DFT results

HSE06 gives a thin film exposing the (0001) face of Ba2NiF6 (about 9 Å thick (on the ordered crystal's own axes), with Pb for the outermost Ba) an EA of 2.1 eV.
PBEsol gives the (110) surface of MgHgSe2 (I-42d) (10.6 Å film) an EA of 4.4 eV.
r2SCAN gives a thin film exposing the (11-20) face of MgZn3Te4 (about 11 Å thick) an EA of 3.1 eV.
WC predicts that the (100) surface of Sr2Sb (I4/mmm) (4.9 Å film) has an EA of 0.4 eV.
PBEsol predicts that the (010) surface of SrS2 (C2/c) (4.5 Å film) has an EA of 3.5 eV.
HSE12s predicts that the (110) surface of CdZnS2 (I-42d) (7.9 Å film) has an EA of 3.6 eV.
HSE06 gives the (110) surface of CsKAgSb (Ama2) (12.8 Å film) an EA of 2.7 eV.
LDA gives the (110) surface of K2ZrF6 (C2/c) (11.3 Å film) an EA of 1.5 eV.
rev-vdW-DF2 predicts that a freestanding sheet of NbSe2Cl2 (P-1) (2 layers) has an EA of 4.4 eV.
PBEsol gives the (11-20) surface of Cd2Zn3S2Te3 (R3m) (4.2 Å film) an EA of 3.4 eV.
PBEsol predicts that the (101) surface of BaIn2Te4 (P4/nbm) (8.1 Å film) has an EA of 4.1 eV.
r2SCAN predicts that the (100) surface of CdZn4Te5 (I-4) (4.9 Å film) has an EA of 3.4 eV.
rev-vdW-DF2 gives a sheet of Hf2ZrTi2S10 (C2/m) (1 layer) an EA of 5.8 eV.
SCAN+rVV10 predicts that a freestanding sheet of Mo2SSeTe2 (Cm) (3 layers) (remark: doubtful) has an EA of 4.3 eV.
HISS+SOC gives the (100) surface of La2OSe2 (Cmc2_1) (8.3 Å film) an EA of 2.2 eV.
HSE06+D3 gives a freestanding sheet of Bi2In3SbTe9 (Cm) (1 layer) an EA of 4.9 eV.
PBEsol gives the (010) surface of Pb2SnS3 (Pmmn) (12.4 Å film) an EA of 3.2 eV.
r²SCAN+D4 predicts that a sheet of LiTlCl4 (C2/m) (1 layer) has an EA of 5.6 eV.
HSE06 gives the (110) surface of Bi3Te2Se2 (C2/m) (8.3 Å film) an EA of 4.2 eV.
HLE17 predicts that the (010) surface of Cd2HgO3 (Imm2) (21.7 Å film) has an EA of 6.5 eV.
r²SCAN+D3(BJ)-ATM predicts that the (110) surface of Ca2V2O7 (C2/m) (11.2 Å film) has an EA of 3.3 eV.
rev-vdW-DF2 gives a sheet of BiSbTe3 (R3m) (1 layer) an EA of 4.6 eV.
HISS predicts that the (100) surface of RbSb (P212121) (10.8 Å film) has an EA of 3.0 eV.
HSE06 gives the (11-20) surface of PbSnSSe (R3m) (6.3 Å film) (remark: doubtful: the cells may differ in a second way, such as a distortion that only some of them made, so their differences needn't come from the stated change) an EA of 3.7 eV.